DFT results

r2SCAN meta-GGA run on sinoite (Si2N2O), fluorine dopant on an oxygen site, charge -1, atom: F with 1 Si at 1.77 Å, part of the defect finished: ground-state q_Bader(F) = -0.89 e
r2SCAN+rVV10 run on substrate-free HfO2 film with a thickness of 8 cation layers, cut parallel to the (101) plane of the polar Pca21 crystal, polarization along c, 1 F⁻ adsorbed on the positive surface and 1 H⁺ on the negative surface per 36 Å² cell (remark: not checked against measurements) finished: cation layer 1 effective coordination number (layers numbered from the +P face) = 5.2, cation layer 2 effective coordination number (layers numbered from the +P face) = 6.7, cation layer 3 effective coordination number (layers numbered from the +P face) = 6.8, cation layer 4 effective coordination number (layers numbered from the +P face) = 6.7, cation layer 5 effective coordination number (layers numbered from the +P face) = 6.8, cation layer 6 effective coordination number (layers numbered from the +P face) = 6.8
HSE06-D3//r2SCAN+rVV10 run on CHF3 at the mono-H-terminated Si(110) surface, one H per topmost Si, non-dissociative adsorption, θ = 0.80 nm⁻² (remark: not checked against measurements) finished: Ead (negative values indicate attraction to the surface) = -0.14 eV
r2SCAN + Kubo-Greenwood on PBEsol geometries run on Al2Ti (space group Cmmm), anti-site disordering, LRO parameter -0.01, ordered = 1, random = 0, no phonons, orientation-averaged (remark: not checked against measurements; run without spin, though such a defect may be magnetic) finished: electrical resistivity in the T → 0 limit = 150 uOhm cm
rev-vdW-DF2 run on bond scission in SiH2N(C(CH3)(NCH(CH3)2))(CH(CH3)2)* giving iPr-amd* + SiH2* on NiSi(111) with mixed Ni/Si termination, iPr-amd: N,N'-diisopropylacetamidinate (remark: this method missed its lab check) finished: activation energy from the adsorbed reactant = 0.70 eV
r2SCAN meta-GGA run on ZnInGaO4 (space group R3m), niobium dopant on a gallium site (remark: the spin is unsure) finished: number of unpaired spins in charge state +2 = 0.0, number of unpaired spins in charge state +1 = 1
r2SCAN on HSE06 geometries run on alpha-quartz SiO2, pair made of a carbon dopant on an oxygen site and a tin dopant on a silicon site, charge -1, spin 1/2, about C1 symmetry, nucleus: O with 2 Si at 1.60 to 1.64 Å, 2.81 Å from the atom with the most spin (remark: in a test radical the isotropic part was over 25% off the all-electron value) finished: ¹⁷O Fermi contact term = -9.87 MHz, anisotropic ¹⁷O hyperfine coupling constant b (A∥ = a + 2b) = -6.06 MHz
ωB97M-V without VV10//ωB97X-D3(BJ) run on gaseous InMe2Et, name: ethyldimethylindium (remark: not checked against measurements) finished: rotationally averaged electronic polarisability in the static limit = 13.4 Å³
r2SCAN+rVV10//rev-vdW-DF2 run on oxygen adatom layer on (110)-oriented tetragonal-phase MoSi2 with Mo/Si surface termination, 1.25 nm² surface supercell (remark: not checked against measurements; lies above a mixture of thinner and denser layers in rev-vdW-DF2) finished: ΔEf per adsorbate at 8.0 nm^-2 vs. O2(g), mean = -3.35 eV
r2SCAN+rVV10 run on bare TiN(100), reaction Ru(C6H6)(chd) → Ru(chd)* + C6H6* (Ru(C6H6)(chd) = (benzene)(1,3-cyclohexadiene)ruthenium) at a full inhibitor layer of acetylacetone (enol) (bound by Hacac → C5H7O2* + ½ H2; 3.4 per nm²), less one molecule per cell,, 1.78 nm² cell (remark: not checked against measurements) finished: reaction energy from the separated reactants to the adsorbed products = 0.24 eV
r2SCAN+rVV10//rev-vdW-DF2 run on CCC(C)O/Mo(110) adsorption system (remark: the same calculation in rev-vdW-DF2 missed its lab check) finished: E_f [CH4(g)/H2O(g)/H2(g) reference] = 4.85 eV
r2SCAN+rVV10 run on amorphous Al2O3 surface with an OH density of 7.2 nm⁻², reaction MoCl5 → MoCl4* + Cl* at a full inhibitor layer of butylphosphonic acid (bound by BuPO3H2 + OH* → PC4H10O3* + H2O; 5.4 per nm²), less one molecule per cell,, 1.11 nm² surface unit cell (remark: an unconfirmed saddle; one patch of a glass that a learned potential made; the reference layer relaxed to a lower form; the slab has a lower form) finished: Bader charge on the reacting Al atom in the transition state = 2.57 e, Bader charge on the reacting O atom in the transition state = -1.21 e, Bader charge on the reacting Mo atom in the transition state = 2.28 e, Bader charge on the reacting Cl atom in the transition state = -0.76 e
optB88-vdW//rev-vdW-DF2 run on adlayer of Cp on Si-terminated C54-TiSi2(111), 1.82 nm² surface supercell (remark: not checked against measurements; lies above a mixture of thinner and denser layers in rev-vdW-DF2) finished: ΔEf per adsorbate at 2.8 nm^-2 vs. CH4(g) and H2(g), mean = 5.50 eV
DD-PBE0 on HSE06 geometries run on wurtzite ZnO (space group P63mc), N on O's site next to a vacancy of O, charge 0, spin 1/2, about Cs symmetry (remark: this charge is never the stable one) finished: total spin population on the N atoms = 0.07 electrons, total spin population on the O atoms = 0.30 electrons, total spin population on the Zn atoms = 0.63 electrons
harmonic transition-state theory on RPBE//rev-vdW-DF2 run on RuO3* dissociation to RuO2* + O* on I/Ru(0001) with 5.9 I atoms/nm², 1.02 nm² surface supercell (remark: the saddle has no imaginary mode on a rigid slab; any barrier to entering the layer is left out) finished: log10 of the reactive sticking probability at 300 °C, assuming no blocking by the layer = 0.0
r2SCAN-D4//ωB97X-D3(BJ) run on the gas-phase ion-pair formation e⁻ + Ta(SH)2 → Ta(SH)⁺ + SH⁻ + e⁻ (remark: not checked against measurements; a ground state's spin is unsure) finished: Eth (thermochemical, 0 K) = 8.86 eV
r2SCAN+rVV10 run on HfO2 (polar orthorhombic, Pca2_1) co-doped with Gd on 3.12% and Sc on 3.12% of cation sites, with charge-compensating vacancies on 1.56% of the O sublattice, stress-free, single Hf30GdScO63 special quasirandom structure, lowest-barrier path found without constraints for polarization reversal in 32 formula units (remark: not checked against measurements) finished: polarization reversal barrier = 48.5 meV per formula unit
binary-encounter-Bethe (BEB) theory on Hartree-Fock orbitals with an ωB97M-V threshold run on gaseous MoCl4(OiPr), name: tetrachloro(isopropoxo)molybdenum (remark: not checked against measurements; its ionization threshold is unsure; Hartree-Fock's electronic state may differ from DFT's) finished: maximum total electron-impact ionization cross section = 24.4 Å², peak position of the electron-impact ionization cross section = 76 eV
DD-r2SCAN run on 4H-SiC, pair made of a chlorine dopant on a carbon site and the carbon vacancy, hexagonal–hexagonal C site pair, spin magnetic moment per defect of 1 μB at charge 0 and 0 μB at charge -1 (remark: such barriers missed their lab check, and real ones can be far lower) finished: ΔEb for electron capture, q = 0 (classical, from potential energy curves along the configuration coordinate) = 0.00 eV, activation barrier for capture of an electron at charge 0, Marcus model = 0.00 eV
HSE06 (relaxed in HSE06) run on N on O's site in amorphous Ga-Zn oxide (Ga:Zn = 5:1), at an O site originally bonded to Ga at 1.83 Å, Ga at 1.84 Å, Ga at 1.92 Å (remark: a learned potential made the glass; not checked against measurements, and a related check on crystals missed; one site in one model) finished: charge-state transition level (+1/0) under the CBM = 2.01 eV, charge-state transition level (0/−1) under the CBM = 2.05 eV, charge-state transition level (+1/−1) referenced to the VBM = 1.39 eV, charge-state transition level (+1/0) referenced to the VBM = 1.41 eV, charge-state transition level (0/−1) referenced to the VBM = 1.37 eV
ωB97M-V//ωB97X-D3(BJ) run on the gas-phase dissociative ionization e⁻ + CF3COOH → CF3CO + OH⁺ + 2 e⁻, parent molecule: trifluoroacetic acid finished: Eth (thermochemical, 0 K) = 17.65 eV
TASK on r2SCAN geometries run on Se-doped InP (F-43m, 6.25% of P sites substituted, 1.2×10²¹ cm⁻³), regular array of uncharged dopant atoms, r2SCAN+rVV10-optimized cell of the undoped host, spin-orbit effects omitted (remark: the same calculation in HSE06 missed its lab check) finished: calculated band gap change of the undoped host at the same electron concentration in a jellium background = -0.042 eV
B2GP-PLYP-D3(BJ)//ωB97X-D3(BJ) run on dissociative electron ionisation of an isolated WO(OH)2 molecule into WO(OH)⁺, neutral OH and 2 outgoing electrons (remark: not checked against measurements) finished: Eth (thermochemical, 0 K) = 13.36 eV
TASK on r2SCAN geometries run on GaAs (F-43m) with Zn on 3.7% of the Ga sites (8.1×10²⁰ cm⁻³), periodic array of neutral dopants, at the undoped r2SCAN lattice, no spin-orbit coupling (remark: the same calculation in HSE06 missed its lab check) finished: calculated band gap change of the undoped host at the same hole concentration in a jellium background = 0.009 eV, optical band gap widening (undoped host, same hole concentration, jellium background) = 0.473 eV, hole optical mass in the jellium-doped pure host at equal carrier density = 0.406 m_0, unscreened Drude plasma frequency of the pure host with equivalent jellium-compensated hole doping = 1.66 eV